DFT results

An O atom (bonded to 1 In and 3 Zn; 2.89 Å from the defect) at an O vacancy (charge 0; the missing O was bonded to 2 In and 2 Zn; nearest metals In at 1.4 Å, Zn at 2.0 Å, Zn at 2.0 Å, Zn at 3.3 Å and Ga at 3.3 Å) in amorphous InGaZnO4 (cooled at 270 K/ps) was studied in DFT-r2SCAN (remark: such values missed their lab check; a learned potential made the glass; the structure isn't a minimum in HSE06; includes a lasting rearrangement of the glass), where its ¹⁷O quadrupolar coupling constant C_Q equals -3.94 MHz and its asymmetry ηQ of the quadrupole coupling tensor equals 0.73.